Calculated properties

formula; space group; system; method; result
monoclinic MoW2NbSi8; P2/m; biaxial ε∥ = -0.5%, (010) plane; LDA; "maximum distance from Mo to its first-shell neighbors 2.610 Å; strain perpendicular to the (010) plane 0.361 %"
orthorhombic Mo3NbSe8; Pmm2; biaxial ε∥ = -1.5%, (001) plane; r2SCAN+D3(BJ); "maximum distance from Mo to its first-shell neighbors 2.538 Å; strain perpendicular to the (001) plane 0.512 %"